First-principles data

compound	space group	system	functional	remark	result
O3-cobalt(IV) oxide	-	-	MS-B86bl	-	net magnetization 0.3 μB/atom
TaNb2W5	Amm2	-	WC	-	near-Fermi-level density of states (DOS, window half-width ≈ 0.4 eV) 0.529 states/eV per atom
Ta3NbO10	Cm	-1.6% (001) biaxial strain	GW (G0W0@r2SCAN)	-	computed minimum direct energy gap 4.017 eV
rutile manganese(IV) oxide	-	+0.75% (001) biaxial strain	HISS	-	net magnetization 0.0 μB/atom
L12 TiNi3	Pm-3m	-	MEAM (force field)	-	lowest optical phonon frequency at Γ (imaginary shown as negative) 174.4 cm⁻¹
CaCd2S3	C2/m	-	HSE06	-	computed band gap 2.6 eV
AuNiSn	P-62m	-	HSE06	-	near-Fermi-level density of states (DOS, window half-width ≈ 0.2 eV) 0.403 states/eV per atom
Ta8Cr	I4/mmm	-	MACE-MPA-0 (machine-learned potential)	-	second-order elastic constant C44 48.64 GPa; Poisson's ratio (Voigt–Reuss–Hill average) 0.383; aggregate compressional wave velocity VP 4.210 km s⁻¹; shear sound speed (polycrystalline) 1.836 km s⁻¹; elastic-constant Debye temperature TD 238.0 K
In7AlN8	Cm	pressure: 8 GPa	r²SCAN	-	a-axis length 23.01 Å; cell length b 3.427 Å; c lattice constant 5.966 Å; ρ 6.890 g/cm³; mean nearest-neighbour (NN) spacing 2.055 Å; mean In-site bond distance (CN = 4) 2.124 Å
Lu4ScCd5	P4/mmm	-	MS-B86bl	doubtful: it includes the strain energy of another functional's geometry	enthalpy of formation -0.3 eV/atom
Pd8Mn	I4/mmm	-	PBEsol	-	compression modulus 192 GPa
Rb3CsAg2Bi2	Pm	-	rMS-RPBEl	-	enthalpy of formation -0.3 eV/atom